First-principles data

* C-doped InSb (F-43m, 2.3×10²⁰ cm⁻³, 1.56% of Sb sites substituted), uncharged dopants in a regular array, lattice held at its r2SCAN+rVV10 size and shape before doping, -43m symmetry at the dopant: r2SCAN meta-GGA (remark: not checked against measurements) mean nearest-neighbour distance of carbon 2.260 Å, C displacement from the substitutional site 0.00 Å, mean undoped-host bond length at the substitution site 2.824 Å